We ran r2SCAN meta-GGA on Ti3Se5 (P-1) and found that its total magnetic moment per atom is 0.10 μB per atom.
When Sc2Rh5AlB2 (P4/mbm) is calculated with r2SCAN meta-GGA, the elastic constant C11 is 358 GPa, the elastic constant C12 is 134 GPa, the elastic constant C13 is 146 GPa, the elastic constant C33 is 324 GPa, the elastic constant C44 is 104 GPa and the elastic constant C66 is 129 GPa.
When BaLa3(BO3)4 (R32) is calculated with r2SCAN meta-GGA, the volumetric mass density is 4.35 g/cc.
When SrMgO2 (Pnma) is calculated with HSE06 hybrid DFT, the calculated band-gap energy is 5.25 eV.